Calculated properties

Compound & Space group & System & Method & Result \\
\hline
Cs5Na3Br8 & Pmmm & gap: G0W0, wavelength: 589, thickness: 500 & r2SCAN+rVV10 with independent particles and G0W0's gap, at 589 nm & refractive index at 589 nm (for photon energies below the direct gap) 1.61; refractive-index anisotropy Δn at 589 nm (when below the direct energy gap) 0.002 \\
hexagonal HgPdLa & P-62m & - & DFT (r2SCAN) & shear modulus 25 GPa; E 68 GPa \\
rock-salt TiC & Fm-3m & ion: Cu, by: interstitial, directions: 1 & r2SCAN+rVV10 (on a learned potential's structures, which DFT didn't relax again where its forces were small, with any size correction from that potential's own relaxations) & Em(Cu_i) 1.74 eV \\
tetragonal PdLi2Ge2 & I4_1/amd & - & the RPA on formation and cohesion (on PBEsol's orbitals) & atomisation energy per atom within the random phase approximation (RPA) 3.17 eV atom⁻¹; RPA energy of formation ΔEf -0.41 eV atom⁻¹ \\
PbHg2CdF6 & P4/nmm & - & DFT (r2SCAN) & ρ_calc 8.52 g/cm3; crystal binding energy relative to isolated atoms 3.04 eV atom⁻¹ \\
2H-NiBaO3 & - & - & r2SCAN+U & compression modulus 99 GPa \\
RbIn2SbO6 & P1 & - & PBEsol, harmonic & softest optical mode frequency at q = 0 in GGA-PBEsol (negative if unstable) 39 1/cm; PBEsol maximum zone-center phonon frequency without the nonanalytic term 582 1/cm; PBEsol-calculated frequency of the lowest-lying cell-doubling phonon (negative for an unstable mode) 15 1/cm; GGA-PBEsol frequency of the leading phonon instability (negative, 0 if absent) 0 1/cm; maximum phonon frequency (PBEsol) 595 1/cm; PBEsol mean phonon frequency ⟨ω⟩ 317 1/cm \\
monoclinic TcUNa2O6 & P2_1/c & - & r2SCAN+U & largest atomic magnetic moment 1.60 Bohr magnetons; μ0M 0.00 T; ferromagnetic stabilization energy relative to the lowest competing magnetic order -29 meV per magnetic atom \\